* Co6Pd (I4/mmm, no. 139): PET-OMat-S (machine-learned potential) formation energy 0.0 eV/atom
* LaPdAuIn (R3m, no. 160): MS1 (remark: doubtful: it includes the strain energy of another functional's geometry) formation energy -0.8 eV/atom
* BiSbSe2Te (R3m, no. 160): r2SCAN+D4 (remark: doubtful: it includes the strain energy of another functional's geometry) formation energy -0.3 eV/atom
* Sc3Hf2ZrIr6 (Cmmm, no. 65): HSE06 formation energy -1.1 eV/atom
* HfTa2Si2 (P4/mbm, no. 127): vdW-DF-C09 (remark: doubtful: it includes the strain energy of another functional's geometry) formation energy -0.7 eV/atom
* Ca2Rh6B (Fm-3m, no. 225): r2SCAN+rVV10 formation energy -0.4 eV/atom
* La2Al2Se (R-3m, no. 166): SevenNet-0 (machine-learned potential) formation energy -1.1 eV/atom
* In3Te (P4/mmm, no. 123): BLYP (remark: doubtful: it includes the strain energy of another functional's geometry) formation energy -0.1 eV/atom
* PdF3 (P321, no. 150): PBEsol formation energy -1.2 eV/atom; vs measured: Pd2F6 (R-3): formation enthalpy = -967.4 kJ/mol (298.15 K, fluorine bomb calorimetry)
* Ir2AuZn3 (P4/mmm, no. 123): PET-OMat-S (machine-learned potential) formation energy -0.2 eV/atom
* Zr2TiFe2Cu (I4/mmm, no. 139): r2SCAN formation energy 0.0 eV/atom
* La4Al2O (I4/mmm): vdW-DF-cx (remark: doubtful: it includes the strain energy of another functional's geometry) formation energy -1.0 eV/atom
* InGa4P4As (R3m, no. 160): PBEsol+D3(BJ) (remark: doubtful: it includes the strain energy of another functional's geometry) formation energy -0.3 eV/atom
* Ag5Sn (R32, no. 155): HSE06 formation energy 0.0 eV/atom
* Mg5AgZn2 (I4/mcm): WC (remark: doubtful: it includes the strain energy of another functional's geometry) formation energy -0.1 eV/atom
* Ru4Co3NiAl8 (I4/mmm, no. 139): r2SCAN-L (remark: doubtful: it includes the strain energy of another functional's geometry) formation energy -0.7 eV/atom